r²SCAN-D4//ωB97X-D3(BJ) run on reactant complex of the gas-phase reaction Mo(cyclo[CH2CHCHCHCHCHCH])(CO)2 + Si(OH)2(OSiH3)2 → MoH(cyclo[CH2CHCHCHCHCHCH])(OSi(OH)(OSiH3)2)(CO)2, singlet; second reactant: a molecular model of a geminal silanol; surface modeled: silica (remark: not checked against measurements) finished: enthalpy at 298 K relative to the separated reactants = -118.0 kJ/mol
transition-state theory on r²SCAN+rVV10 run on lone copper adatom at an A step on Cu(111) whose edge has nickel in every second site (remark: this method missed its lab check on barriers; the added element's arrangement is assumed) finished: rate per path of hopping along the step's foot (25 °C) = 370000 s⁻¹, rate per path of hopping along the step's foot (100 °C) = 9.6e+06 s⁻¹, rate per path of hopping along the step's foot (250 °C) = 4e+08 s⁻¹, rate per path of hopping along the step's foot (400 °C) = 3.1e+09 s⁻¹
r²SCAN run on SiGe (space group F-43m) doped with 2.2×10²⁰ cm⁻³ In occupying 0.926% of the Ge sublattice, ordered alloy, periodic dopants in charge state q = 0, undoped lattice parameters from r2SCAN, w/o SOC (remark: not checked against measurements) finished: Fermi level below the valence band edge (undoped host with as many holes in jellium) = 0.137 eV
r²SCAN run on MoSi2 (I4/mmm, No. 139), Ti substituting for Mo at the (110) stacking fault, one half-crystal displaced by 1/4[1-11] relative to the other (remark: not checked against measurements) finished: segregation energy (on the site nearest the fault plane, negative if bound) = -0.307 eV
HSE06 run on monoclinic HfO2 (P21/c), Mg on Hf's site, charge -2 finished: distance from Mg to O (the 4th nearest O) = 2.18 Å, stretching force constant between Mg and O (the 4th nearest O) = -0.2 eV/Å², distance from Mg to O (the 5th nearest O) = 2.25 Å, stretching force constant between Mg and O (the 5th nearest O) = -1.2 eV/Å², distance from Mg to O (the 6th nearest O) = 2.26 Å, stretching force constant between Mg and O (the 6th nearest O) = -0.9 eV/Å²
r²SCAN run on Ag (Fm-3m, No. 225), F bound to a monovacancy, exposed to HF and H2 at 1 bar each, equilibrium vacancy population, compound formation suppressed (remark: not checked against measurements; it has a very soft mode at the vacancy, so its vibrations are rough) finished: log10 of the solubility in F atoms per host atom (100 °C) = -15.8, log10 of the solubility in F atoms per host atom (400 °C) = -9.5, log10 of the solubility in F atoms per host atom (800 °C) = -6.5
transition-state theory on rev-vdW-DF2//r²SCAN+rVV10 (no better than guessing on published processes) run on clean Ru(0001) surface versus an a-SiO2 surface with 4.1 OH groups per nm², initial uptake of bis(cyclopentadienyl)ruthenium after the inhibitor aniline (100 Pa; a full layer wherever it stays), precursor pressure of 10 Pa (remark: this method missed its lab check on sticking probabilities; first steps on ideal surfaces, not a film's selectivity; one patch of a glass that a learned potential made; the slab has a lower form; this approach missed its lab check on selectivity; uptake on Ru(0001) may be too high) finished: log10 of the uptake rate on Ru(0001) over that on SiO2 (150 °C) = 17.9, log10 of the uptake rate on Ru(0001) over that on SiO2 (250 °C) = 13.7, log10 of the uptake rate on Ru(0001) over that on SiO2 (350 °C) = 10.8
ωB97M-V//ωB97X-D3(BJ) run on gaseous InMe3(thf), name: trimethyl(tetrahydrofuran)indium (remark: not checked against measurements; the ion is at best metastable) finished: anion vertical detachment energy (the anion is in loosely held pieces) = 1.13 eV
r²SCAN run on amorphous indium gallium zinc oxide with an atomic ratio of In:Ga:Zn = 1:3:2, In atom (bonded to 6 O; 2.43 Å from the defect) at an O vacancy (charge 0; the missing O was bonded to 1 In and 3 Ga; nearest metals Ga at 1.4 Å, Ga at 1.5 Å, Ga at 2.4 Å, In at 2.4 Å and Ga at 3.2 Å) (remark: such values missed their lab check, which had only other elements; a learned potential made the glass) finished: quadrupole coupling C_Q of ¹¹⁵In = -186 MHz, field-gradient asymmetry η = 0.55
rev-vdW-DF2 run on O/Ir(111) adlayer system with atomic O, surface cell area 1.03 nm² (remark: the surface itself rearranges) finished: mean formation energy per adsorbate (15.5 per nm², against O2(g)) = -1.16 eV
PBEsol run on wurtzite-type ZnO with lithium substituted on 4.17% and aluminum on 4.17% of the cation sites, 0 GPa, Zn44Li2Al2O48 quasirandom supercell, single configuration (remark: not checked against measurements) finished: electromechanical coupling kt² = 7.2 %
PBEsol + Boltzmann transport run on L12 Pt3Ag (Pm-3m, No. 221) (remark: the same calculation in r2SCAN missed its lab check) finished: phonon-limited resistivity at 295 K = 7.57 μΩ cm, phonon-limited resistivity at 373 K = 9.51 μΩ cm, phonon-limited resistivity at 673 K = 16.6 μΩ cm
r²SCAN-D4//ωB97X-D3(BJ) run on gas-phase dissociation BH2(NHtBu) → BH2 + NHtBu (remark: not checked against measurements) finished: bond dissociation energy at 0 K = 5.54 eV
HSE06 run on O interstitial near the amorphous SiO2/amorphous InGaZnO4 interface, 2.9 Å into the amorphous InGaZnO4 from interface 2, bonded to 2 O + 1 Zn at charge +2, bonded to 1 In + 1 Si + 2 Zn at charge -2 (remark: one site in one model; the glass itself may hold the carrier; includes a wider rearrangement of the stack; not converged with the cell's size; an unsure charge correction; its depth differs with its charge; this method missed its lab check) finished: transition level above valence band of amorphous InGaZnO4 (0/-2) = 1.87 eV, transition level below conduction band of amorphous InGaZnO4 (0/-2) = 0.75 eV, transition level above valence band of amorphous SiO2 (0/-2) = 3.04 eV, transition level below conduction band of amorphous SiO2 (0/-2) = 4.43 eV
r²SCAN run on an interstitial O2 molecule in amorphous In-Ga-Zn oxide (In:Ga:Zn = 5:1:3), at a site beside a void where it rests at charge 0 as a triplet O2 molecule, with O bonded to no metal, and O bonded to no metal (remark: a learned potential made the glass; not checked against measurements, and a related check on crystals missed; one site in one model) finished: effective correlation energy U = 0.38 eV
LAK run on NbNiP2 (Pnma), r2SCAN structure, axes b < a < c finished: product ρλ of resistivity and mean free path (constant mean free path, along a) = 22.0 ×10⁻¹⁶ Ω m², product ρλ of resistivity and mean free path (constant mean free path, along b) = 26.7 ×10⁻¹⁶ Ω m², product ρλ of resistivity and mean free path (constant mean free path, along c) = 30.8 ×10⁻¹⁶ Ω m², product ρλ of resistivity and mean free path (constant mean free path, from the conductivity's mean over directions) = 26.0 ×10⁻¹⁶ Ω m²
r²SCAN+rVV10 run on wurtzite-type AlN with calcium substituted on 8.33% and silicon on 8.33% of the cation sites, (0001) epitaxial film, -3% biaxial strain, alloy modeled by one Al40Ca4Si4N48 SQS, polarization reversal of 48 formula units along the lowest path found without constraints (remark: not checked against measurements) finished: switching barrier = 88.9 meV per formula unit
r²SCAN ΔSCF on r²SCAN+rVV10 geometries run on bare (100)-oriented silicon surface with asymmetric dimers in a primitive (2×2) pattern, surface Si atom (bonded to 3 Si, and to O of the adsorbate; 0.2 Å below the adsorbate-free surface's top heavy atom) beside reacted SiMe3(OMe) (split into C3H9OSi (on Si) and CH3 (on Si)), areal coverage of 0.85 per square nanometer (remark: its lab check passed, but had no case like this; other products may be lower) finished: core-level Si 2p3/2 binding energy (from the vacuum level of the adsorbate-free surface, calibrated to one measured line) = 105.24 eV, core-level Si 2p3/2 binding-energy shift (relative to the substrate's own line) = 0.99 eV, initial-state part of the Si 2p3/2 shift (relative to the substrate's own line) = 0.64 eV, final-state (screening) part of the Si 2p3/2 shift (relative to the substrate's own line) = 0.35 eV
ωB97M-V//ωB97X-D3(BJ) run on gaseous CF2Cl, name: chlorodifluoromethyl radical finished: C 2p share of the orbital emptied by vertical ionization = 40 %, F 2p share of the orbital emptied by vertical ionization = 20 %, Cl 3p share of the orbital emptied by vertical ionization = 20 %, C 2s share of the orbital emptied by vertical ionization = 14 %, share of the orbital emptied by vertical ionization that lies outside the free atoms' occupied shells = 6 %, root-mean-square radius of the orbital emptied by vertical ionization = 1.4 Å
HSE06 run on alpha-quartz SiO2 (P3221), Nb on Si's site, charge 0, spin 1/2, about C2 symmetry, nucleus: Si with 4 O at 1.60 to 1.62 Å, 3.22 Å from the atom with the most spin, mean of 2 alike (remark: the isotropic part lacks core polarization) finished: principal ²⁹Si hyperfine value (smallest in size) = -14.7 MHz, principal ²⁹Si hyperfine value (middle in size) = -14.8 MHz, principal ²⁹Si hyperfine value (largest in size) = -18.2 MHz
r²SCAN+rVV10 run on β-Si3N4(0001) with 6.0 OH and 6.0 NH per nm², etch step (*N)SiF3 + HF(g) → *NH + SiF4(g) (HF breaking the last Si-N back bond; once the site has reacted with 2 HF), 1.50 nm² cell (remark: this method missed its lab check on barriers; a higher saddle may lie on the way; the reference surface relaxed to a lower form; the surface is metastable, as it has a lower form) finished: activation barrier (from the adsorbed state) = 0.93 eV, transition-state energy (relative to the separated reactants) = 0.25 eV, reverse barrier (from the adsorbed products) = 1.29 eV
HISS run on near-interface interstitial H atom in the pseudomorphic Al0.25Ga0.75N-on-GaN(0001) stack, 5.0 Å into the Al0.25Ga0.75N from interface 1, the Ga face, (0001), of GaN against Al0.25Ga0.75N, bonded to 1 N at charge +1, bonded to 1 Al + 2 Ga at charge -1 (remark: one site in one model; one charge is only metastable; the same calculation in HSE06 missed its lab check) finished: transition level above valence band of GaN (+1/0) = 4.15 eV
PBEsol run on zinc-blende InAs (F-43m), interstitial Li, charge +1 finished: distance from Li to As (the 4 nearest As) = 2.65 Å, distance from Li to In (the 6 nearest In) = 3.13 Å
r²SCAN+rVV10 run on (100)-oriented HfF4 surface, reaction Hf(TMEDA)* + 4 F* → Hf vacancy + HfF4(TMEDA)(g) (TMEDA = tetramethylethylenediamine) at a top Hf atom (originally bonded to 6 F), 1.52 nm² surface cell (remark: not checked against measurements) finished: desorption energy of the etch product = 3.56 eV
r²SCAN+rVV10 run on AlN(10-10) with NH2 and H coadsorbed one per site on all first-layer Al and N atoms respectively, band of the antisymmetric Al-N stretch of NH bonded to three Al (mixed with the skeletal bend at NH bonded to three Al; one mode per cell) at the reacting site after the step N-H* + HfCl4 → N-HfCl3* + HCl, cell area 0.9 nm² (remark: noisy force constants; the product may have lower forms; less sure, as it couples to atoms that were held) finished: share of the named motion in the band = 53 %
PBEsol on r²SCAN geometries run on clean (110)-oriented molybdenum surface, one impact of a neutral 5 eV F atom, normal incidence, aimed 0.1 Å from the topmost Mo atom, impact parameters 0.10 Å to top-layer Mo and 1.47 Å to Mo lying 2.1 Å below the top, slab temperature 0 K, at maximum force on the projectile (remark: not checked against measurements; one trajectory, not a mean) finished: potential energy (relative to the slab at rest and the projectile far away) = 3.46 eV
r²SCAN + spin-orbit coupling + Boltzmann transport with a constant mean free path run on C40 HfSn2, r2SCAN lattice parameters and atomic positions (remark: the same calculation in r2SCAN missed its lab check; the mean Hall coefficient's sign depends on the scattering that is assumed) finished: ordinary weak-field Hall coefficient at 295 K (negative if electron-like) (field along a) = 1.00 ×10⁻¹⁰ m³/C, ordinary weak-field Hall coefficient at 295 K (negative if electron-like) (field along c) = 0.967 ×10⁻¹⁰ m³/C, ordinary weak-field Hall coefficient at 295 K (negative if electron-like) (averaged over directions) = 0.991 ×10⁻¹⁰ m³/C
a collision-limit estimate on ωB97M-V//PBE0-D3(BJ) run on the gas-phase reaction W(CO)5(thf) → W(CO)4(thf) + CO, thf: tetrahydrofuran (remark: not checked against measurements) finished: log10 of an upper bound on the high-pressure rate constant in s⁻¹ (200 °C) = 1.3, log10 of an upper bound on the high-pressure rate constant in s⁻¹ (300 °C) = 4.2, log10 of an upper bound on the high-pressure rate constant in s⁻¹ (400 °C) = 6.3
scalar-relativistic CCSD(T) run on an isolated pair of neutral Ni and Cs atoms, lowest electronic state found, classical scattering by the repulsive part of the potential, by centre-of-mass energy (remark: not checked against measurements; less sure, as one determinant describes the pair poorly) finished: momentum-transfer cross section (at 100 eV) = 4.28 Å², momentum-transfer cross section (at 300 eV) = 2.78 Å², momentum-transfer cross section (at 1000 eV) = 1.57 Å², momentum-transfer cross section (at 3000 eV) = 0.830 Å²
r²SCAN run on Σ15 (5-12)[11-2] symmetric tilt grain boundary in diamond-cubic Ge (remark: may depend on the cell's size) finished: radius of the largest interstitial hole, to the nearest nucleus = 2.91 Å
r²SCAN+rVV10 run on bare cubic TaN(100), distorted, reaction MoO2Cl2 → MoO2Cl* + Cl*, 1.54 nm² supercell (remark: a structure isn't fully relaxed; the ideal slab's distortion is peculiar to this cell; the saddle may be that of another motion) finished: Bader charge of the reacting Ta atom at the transition state = 2.01 e, Bader charge of the reacting N atom at the transition state = -1.63 e, Bader charge of the reacting Mo atom at the transition state = 1.57 e, Bader charge of the reacting Cl atom at the transition state = -0.69 e
PBEsol ΔSCF on r²SCAN+rVV10 geometries run on bare C54-TiSi2(001), surface Ti atom (bonded to 7 Si, and to O and C of the adsorbate; 0.1 Å above the adsorbate-free surface's top heavy atom) beside intact adsorbed CoCp(CO)2, coverage 0.64 per nm² (remark: its lab check passed, but had no case like this; the thin slab distorts; the surface is metastable, as it has a lower form; its calibration, in a metal, may not carry over; at best metastable, as a reacted form is lower; a bond of the surface opens) finished: core-level Ti 2p3/2 binding energy (from the Fermi level, calibrated to one measured line) = 453.99 eV